1. Cd2OS in Cmc21, (110) surface, 10.5 Å film: r²SCAN+SOC (remark: doubtful: the cells may differ in a second way, such as a distortion that only some of them made, so their differences needn't come from the stated change) ionization potential 5.79 eV
2. ordered In₀.₅Ga₀.₅Se₀.₅Te₀.₅, two-dimensional structure: r²SCAN+rVV10 (remark: doubtful) ionization potential 5.17 eV
3. LiAlSi2O6 in C2/c, (001) surface, 7.4 Å film: HSE06 ionization potential 7.27 eV
4. Co₂CuF₈Sr(010) slab in Cmmm, 10.8 Å film: HISS ionization potential 7.91 eV
5. F₈HfSn₂, neutral V_F defect (site 3 of 3) in a sheet, 33-atom cell: HSE06 (remark: doubtful) ionization potential 4.72 eV
6. Ag2HgGeS3Se in Cm, (010) surface, 7.9 Å film: HSE06 ionization potential 6.77 eV
7. calcium chloride (CaCl₂), (101)-oriented film, about 14 Å thick, with I for the outermost Cl: HISS ionization potential 7.47 eV
8. ordered Cs₀.₅Rb₀.₅InO(010) slab in Cm, 7.1 Å film: optB86b-vdW (remark: doubtful: the cells may differ in a second way, such as a distortion that only some of them made, so their differences needn't come from the stated change) ionization potential 3.42 eV
9. Sb₂SeTe₂ in P2/m, two-dimensional structure, 1 layer: LDA ionization potential 5.35 eV
10. PdSe₄Sn, neutral V_Se defect (next to 2 Pd and 1 Sn) in a sheet, 36-atom cell: r²SCAN ionization potential 5.69 eV
11. AgBaFSe(100) slab in P4/nmm, 4.3 Å film: r²SCAN ionization potential 4.31 eV
12. Li₂Na₂PbSb₂, (101̄1)-oriented film, about 8 Å thick (on the ordered crystal's own axes), with In for the outermost Li: r²SCAN ionization potential 4.34 eV
13. AgGaSTe(010) slab in Cc, 12.7 Å film: HISS ionization potential 6.25 eV
14. Cd3S2Te in P63mc, (10-10) surface, 11.1 Å film: HSE06 ionization potential 5.58 eV
15. lanthanum indate (LaInO₃) in P2₁/m, (010) slab, 6.1 Å film: HISS+SOC ionization potential 6.57 eV
16. Ge₂Sc₂Se₅(010) slab in Cm, 5.5 Å film: PBEsol ionization potential 5.05 eV
17. Al₂AsBP₂(100) slab in I4̄m2, 7.3 Å film: r²SCAN ionization potential 5.14 eV
18. aluminum chloride (AlCl₃), Pb_Al defect in a sheet, 1 in 8: LDA ionization potential 7.01 eV
19. FrOsF6 in R-3, (11-20) surface, 12.1 Å film: HSE06 ionization potential 8.47 eV
20. ordered SnS₀.₂₅Se₁.₇₅ in Cm, two-dimensional structure, 1 layer: SCAN (remark: doubtful) ionization potential 6.29 eV
21. ordered Hg₀.₂₅Zn₀.₇₅S₀.₇₅Te₀.₂₅(112̄0) slab in P3m1, 10.0 Å film: EV93 ionization potential 4.96 eV
22. Br₄Cl₂RuTl₂(110) slab in C2/m, 11.3 Å film: r²SCAN ionization potential 6.11 eV
23. Cd₅S₂Se₄Zn(101̄0) slab in P31m, 12.6 Å film: HSE06 ionization potential 6.42 eV
24. BaH₄Mg(110) slab in Cmcm, 3.9 Å film: r²SCAN+SOC ionization potential 4.80 eV
25. CdPb₅Se₆(010) slab in C2/m, 19.1 Å film: PBEsol ionization potential 4.57 eV
26. lithium peroxide (LiO) in Pnma, (001) slab, 15.4 Å film: HSE06 ionization potential 4.98 eV
27. 1T-platinum diselenide, two-dimensional structure, 2 layers: rev-vdW-DF2 ionization potential 5.11 eV
28. BiInS₂(010) slab in C2/m, 3.7 Å film: HSE06 ionization potential 5.73 eV
29. RuSeTe(100) slab in P2₁/c, 12.3 Å film: HISS+SOC ionization potential 5.43 eV
30. ClH₂La in R3̄m, two-dimensional structure, 2 layers: HISS ionization potential 7.02 eV
31. S₄SnZr, neutral V_Zr defect in a sheet, 36-atom cell: r²SCAN+D3(BJ)-ATM (remark: doubtful) ionization potential 6.63 eV
32. BiSbSeTe₂ in R3m, two-dimensional structure, 3 layers: HSE06 (remark: doubtful) ionization potential 5.68 eV